r2SCAN+rVV10 run on α-cristobalite SiO2(101) with 4.9 single silanols per nm², band of the antisymmetric C-H stretch of CH3 bonded to Si (2 modes per cell) at the reacting site after the step O-H* + SiMe2(NMe2)2 → O-SiMe(NMe2)2* + CH4, 1.6 nm² cell (remark: such values missed their lab check in r2SCAN+rVV10; the product may have lower forms) finished: intensity-weighted average harmonic wavenumber = 3097 1/cm, 0→1 transition wavenumber (Morse oscillator estimate) = 2971 1/cm, harmonic frequency ω of the deuterated analog (D for H) = 2291 1/cm
PBE0-D3(BJ)/SMD//B3LYP-D4 run on H3PO4-mediated Ti–O bond scission in the TiO2 model cluster Ti(OH)3-OTi(OH)3 in water, 3 further explicit waters, etchant at 1 mol/L, a path on which the metal first binds the new group (remark: this method missed its lab check; includes the metal's uptake of water; the metal may hold too few waters; forms with a further bridge, which can be much lower, were left out) finished: Gibbs energy ΔG at 25 °C of the third intermediate referenced to the separated reactants (uncleaved bond, new ligand other than water at the metal centre) = -7.5 kJ mol⁻¹, Gibbs energy ΔG of the post-reactive complex relative to the reactants at infinite separation (25 °C) = 0.2 kJ mol⁻¹
LAK on r2SCAN geometries run on amorphous oxide of Ga and Zn in the atomic ratio 1:5, O atom (bonded to 1 Ga and 2 Zn; 3.77 Å from the defect) at interstitial H (charge -1; as a hydroxyl; nearest metals Zn at 2.4 Å, Zn at 2.4 Å, Zn at 2.6 Å, Zn at 2.6 Å and Zn at 2.7 Å) (remark: such values missed their lab check; a learned potential made the glass; metals trap two of the electrons, and in HSE06 such forms are almost never as stable as charge +1; includes a lasting rearrangement of the glass) finished: nuclear quadrupole coupling constant C_Q of ¹⁷O = 4.30 MHz
rev-vdW-DF2//r2SCAN+rVV10 run on clean AlN(10-10), reaction NH3(g) → NH2* + H* (dissociative adsorption; NH2 goes to the Al atom and H to the N atom) at two top atoms that surface each other across a trough (bare Al and bare N), 1.23 nm² cell (remark: not checked against measurements) finished: adsorption energy prior to reaction, negative for binding = -1.82 eV, E_rxn (product vs. separated reactants) = -1.93 eV
r2SCAN+rVV10 with HSE06 band edges run on In3AlAs4 (space group P-43m, #215), O_{As} defect, an ordered alloy (remark: a further charge may be stable; this method missed its lab check) finished: most positive thermodynamically stable charge state = 1 e, lowest thermodynamically stable charge state = -1 e
HISS run on Ge on Ga's site with added H near the interface of amorphous SiO2 on amorphous InGaZnO4, 2.5 Å into the amorphous InGaZnO4 from interface 1 (remark: one site in one model; shallow levels aren't counted) finished: thermodynamically stable charge state for all Fermi levels in the gap of amorphous InGaZnO4 = 2 e
r2SCAN+rVV10 run on tetragonal (P42/nmc) ZrO2 with Al on 12.5% of the cation sites, Si on 6.25% of the cation sites and compensating vacancies on 3.12% of the O sites, stress-free, one quasi-random Zr26Al4Si2O62 cell (remark: this method missed its lab check) finished: ⟨ε^S⟩, static relative permittivity = 31.2, ε_min^S (static, smallest principal value) = 20.0, intermediate principal clamped static permittivity ε^S = 34.5, largest principal static dielectric constant at fixed strain = 39.1
LC-ωPBE-D3(BJ)/SMD//B3LYP-D4 run on the aqueous cleavage of the Si-N bond of SiF3-N(SiH3)2 (a cluster model of silicon nitride) by water (helped by H3PO4), 3 further explicit waters, etchant at 1 mol/L, associative path (remark: this method missed its lab check) finished: free energy of the pre-reaction complex with respect to the isolated reactants at 25 °C = 22.4 kJ mol⁻¹, ΔG_TS1 relative to the sum of the isolated reactants (Si–O bond making, T = 25 °C) = 37.8 kJ mol⁻¹, free-energy difference at 25 °C (first intermediate, an adduct, minus separated reactants) = 13.9 kJ mol⁻¹, relative Gibbs energy of the adduct INT2 (25 °C, separated reactants as zero) = 28.7 kJ mol⁻¹, relative Gibbs energy of the third transition state (hydrogen transfer, 25 °C, separated reactants = 0) = 34.3 kJ mol⁻¹, free energy of adduct intermediate IM3 with respect to the isolated reactants at 25 °C = 4.3 kJ mol⁻¹
r2SCAN+rVV10 run on SiH4/WC(0001) (W-terminated, clean), coverage 1.14 per nm², intact (remark: at best metastable, as a reacted form is lower in r2SCAN+rVV10) finished: adsorption-induced deformation energy of the surface = 0.11 eV, E_def(adsorbate) = 1.89 eV, interaction energy between the distorted adsorbate and distorted surface = -5.02 eV, non-local dispersion part of the adsorption energy = -0.30 eV, zero-point energy change upon adsorption (ΔZPE) = 0.00 eV, maximum harmonic frequency of the adsorbate = 2228 1/cm
CCSD(T)//ωB97X-D3(BJ) run on gas-phase dissociation α-terpinene → C9H13 (SMILES C[CH]C1=CC=C(C)CC1) + CH3, parent molecule: 1-isopropyl-4-methyl-1,3-cyclohexadiene (remark: not checked against measurements) finished: 0 K bond dissociation energy = 2.90 eV
r2SCAN+rVV10//rev-vdW-DF2 run on reaction Mo(Cp)* + H* → Mo* + CpH* on Mo(111) (remark: the same calculation in rev-vdW-DF2 missed its lab check; only an estimate, as no saddle converged) finished: activation barrier with respect to the separately adsorbed reactants = 2.33 eV
ωB97M-V/SMD//B3LYP-D4 run on the first transition state in the aqueous cleavage of the Si-N bond of SiF3-NH2 (a cluster model of silicon nitride) by HF with H3O⁺, 3 further explicit waters, etchant at 1 mol/L, its parts already together, associative path; at this point: Si-F forms and 2 H transfers finished: Si-N WBO (bond to leaving group) = 0.80, IAO net charge q(Si) of the central atom = 2.07 e, IAO charge on the leaving N = -1.02 e, Wiberg index of the developing Si···F bond = 0.14
transition-state theory on r2SCAN+rVV10 run on amorphous HfO2 with 6.7 OH/nm², dimethylbis(methylcyclopentadienyl)hafnium adsorbed on a full inhibitor layer of (dimethylamino)trimethylsilane (bound by SiMe3(NMe2) + H* → SiC3H9* + C2H7N; 2.5 per nm²), 1.19 nm² cell (remark: not checked against measurements; one patch of a glass that a learned potential made; with estimated vibrations) finished: molecular desorption activation energy from the local Arrhenius slope at 250 °C = 0.63 eV, log10 of the attempt frequency for molecular desorption in s⁻¹ at 250 °C = 18.4, log10 of the rate coefficient for molecular desorption in s⁻¹ at 150 °C = 10.8, log10 of the rate coefficient for molecular desorption in s⁻¹ at 250 °C = 12.3
LAK on r2SCAN geometries run on amorphous InGaZnO_x (In/Ga/Zn molar ratio 4/2/3), H atom (neighbours In at 1.83 Å (which has 5 O), In at 2.16 Å (5 O); nearest O at 2.43 and 2.79 Å) at an O vacancy holding one H (charge +1; as H on metal; the missing O was bonded to 3 In; nearest metals In at 2.0 Å, In at 2.5 Å, Zn at 2.8 Å, In at 2.9 Å and In at 3.3 Å) (remark: such values missed their lab check, which had only other elements; a learned potential made the glass) finished: ²H C_Q = 0.055 MHz, electric field gradient asymmetry parameter = 0.18
rev-vdW-DF2 run on a 4-atom Ru cluster on a free monolayer of MoS2, with one top S in 16 missing, unreacted with the surface (remark: the same calculation in r2SCAN+rVV10 missed its lab check; rests on an intact structure that is metastable against reacting with the surface) finished: energy of the heaped or upright form less the flat-lying form = -0.52 eV
RPBE//r2SCAN+rVV10 run on bare tetragonal W2N(001), of the β-Mo2N type, etch step Cl2(g) → Cl (on 1 W) + Cl (on 2 W) (Cl2 breaking its Cl-Cl bond), 1.46 nm² cell (remark: not checked against measurements; its electronic state is in doubt; the surface is metastable, as it has a lower form) finished: product energy with respect to the separated reactants = -4.89 eV
DFT (PBEsol) run on a 4-atom W cluster on bare ZrN(100), unreacted with the surface (remark: the same calculation in r2SCAN+rVV10 missed its lab check) finished: energy of the heaped or upright form less the flat-lying form = 2.41 eV
transition-state theory on r2SCAN+rVV10 run on Ru monomer on Au(100) (remark: this method missed its lab check on barriers; the adatom is metastable, as it's lower once it enters or rearranges the surface) finished: hopping rate per path in the easiest direction at 25 °C = 2e-07 s⁻¹, hopping rate per path in the easiest direction at 100 °C = 0.0015 s⁻¹, hopping rate per path in the easiest direction at 250 °C = 42 s⁻¹, hopping rate per path in the easiest direction at 400 °C = 12000 s⁻¹
r2SCAN+rVV10 run on Lu/Nb co-doped tetragonal HfO2 (P42/nmc) with 12.5% Lu and 12.5% Nb on the cation sites, stress-free, one quasi-random Hf24Lu4Nb4O64 cell finished: Lu effective coordination number = 7.7, average bond length of Lu = 2.278 Å, Hf effective coordination number = 6.7, average bond length of Hf = 2.139 Å, Nb effective coordination number = 4.4, average bond length of Nb = 1.918 Å
transition-state theory on RPBE//r2SCAN+rVV10 run on five-coordinate site of α-AlF3(01-12), ligand transfer F* + HCOOH → HCOO* + HF, which hands HCOO to a top Al atom (originally bonded to 5 F), 1.92 nm² cell (remark: r2SCAN+rVV10 missed its lab check on barriers; a lower path may exist) finished: log10 of the first-order rate constant in s⁻¹ for reaction of the adsorbed reactant at 150 °C = -7.6, log10 of the first-order rate constant in s⁻¹ for reaction of the adsorbed reactant at 250 °C = -3.8, log10 of the first-order rate constant in s⁻¹ for reaction of the adsorbed reactant at 350 °C = -1.1
r2SCAN+rVV10 run on wurtzite AlN with In on 33.3% of the cation sites, (0001) film at -2% biaxial strain, one quasi-random Al32In16N48 cell, single domain finished: clamped-ion piezoelectric constant e33 = -0.68 C m⁻², internal-relaxation part of the piezoelectric stress coefficient e33 = 1.68 C m⁻², frozen-ion elastic constant C33 = 459 GPa
B2GP-PLYP-D3(BJ)//ωB97X-D3(BJ) run on the gas-phase dissociative electron attachment e⁻ + CrO2 → CrO⁻ + O (remark: not checked against measurements; spin-contaminated; a ground state's spin is unsure) finished: reaction threshold energy from thermochemistry at 0 K = 4.57 eV
optB88-vdW//rev-vdW-DF2 run on the reaction CH3NC(CH2)NCH2* → CH3NC(CH2)NCH* + H* on Ru(10-11) (remark: not checked against measurements) finished: reaction energy relative to isolated adsorbed species, without coadsorbate interactions = -0.18 eV
r2SCAN-D4//ωB97X-D3(BJ) run on the gas-phase ion-pair formation e⁻ + GaH → Ga⁺ + H⁻ + e⁻ (remark: not checked against measurements) finished: reaction threshold energy from thermochemistry at 0 K = 8.22 eV